Calculated properties

## Nb3Si (#221)
MACE-MPA-0 (machine-learned potential) results
remark: doubtful: the cell is unstable against strain in DFT
C11: 193.5 GPa
C12: 238.3 GPa
C44: 63.09 GPa

## W2SSe3, sheet
DFT (PBE) results
remark: doubtful
conduction band minimum below the vacuum level: 3.78 eV

## NaLaHf2O6 (#123)
LAK results
volume per atom: 13.8 A^3/atom

## Ga8Se5S3 (#8)
HSE06@PBE results
calculated E_g: 2.03 eV